First-principles data

HSE06 predicts that Ag substituting for Ca in CaNbO3 [R3c] (1 in 6) has a density of states within about 0.4 eV of the Fermi level of 0.236 states/eV per atom.